Simulation summary

Q: What does r2SCAN+rVV10 give for the etch step (*O)3Si(CH3) + HF(g) + NH3(g) → (*O)3SiF + CH4(g) + NH3(g) (HF replacing CH3, with NH3 as the proton's relay) on non-crystalline SiO<sub>2</sub> carrying 4.1 Si-CH<sub>3</sub> moieties per nm² (initial coordination shell of the reacting Si: 3 O at 1.62, 1.64 and 1.67 Å plus 1 C at 1.85 Å, scissile bond 1.85 Å, supercell area 1.45 nm²) (remark: one patch of a glass that a learned potential made; one site of one small amorphous model)?
A: The Si-F distance at the transition state (a bond that the reaction forms) is 1.68 Å, the N-H distance at the transition state (a bond that the reaction forms) is 1.01 Å, the C-H distance at the transition state (a bond that the reaction forms) is 1.39 Å, the F-H distance at the transition state (a bond that the reaction breaks) is 2.22 Å, the N-H distance at the transition state (a bond that the reaction breaks) is 1.34 Å and the Si-C distance at the transition state (a bond that the reaction breaks) is 2.18 Å.